{"formula": "InNi₈Ca₃", "sg": "R3m", "xc": "LDA", "density of states within about 0.4 eV of the Fermi energy [states/eV per atom]": 0.892}
{"formula": "Zn₄BeS₅", "sg": "I-4m2", "case": "(100) surface plane, thickness t = 5.6 Å", "xc": "HSE06", "IP [eV]": 6.6}
{"formula": "Ba2CaS3", "sg": "Immm", "case": "(100) surface, 8.6 Å film", "xc": "TASK", "electron affinity χ [eV]": 0.3}
{"formula": "Bi₄In₂Ba₃", "case": "slab cut parallel to the (010) plane, ca. 7 Å thick, in the ordered crystal's own setting, outermost In sites occupied by Tl", "xc": "HSE12s", "remark": "doubtful: this k-mesh is coarse for a metal", "electron work function [eV]": 3.4}
{"formula": "AlB2-type ScB₂", "xc": "HSE06", "calculated bandgap energy [eV]": 0.0, "measured": "band gap = 0 eV (a metal, no gap)"}
{"formula": "SnTiPb₂O₆", "sg": "R3", "case": "neutral Pb vacancy (site 2 of 2), 30-atom simulation cell", "xc": "HSE06", "remark": "doubtful: it relaxed to a cell whose proportions differ from the given one's by over 8%", "calculated largest energy gap near the Fermi level [eV]": 3.300, "calculated electronic gap between occupied and empty levels [eV]": 3.300}
{"formula": "CuPd₂Fe", "sg": "I4/mmm", "xc": "PBEsol", "calculated bandgap energy [eV]": 0.0}
{"formula": "YSc5Ga2O2", "sg": "Amm2", "xc": "MACE-MPA-0 (machine-learned potential)", "G_Hill [GPa]": 57.23, "VRH-averaged elastic modulus E [GPa]": 142.2, "highest phonon frequency at q = 0 for the cell used in the calculation [cm⁻¹]": 339.3, "mixing energy relative to Y₃GaO and Sc₃GaO in the Cmcm structure [meV atom⁻¹]": 20.03, "Hill-averaged Poisson ratio": 0.242, "longitudinal sound velocity vl (polycrystalline) [km/s]": 6.066}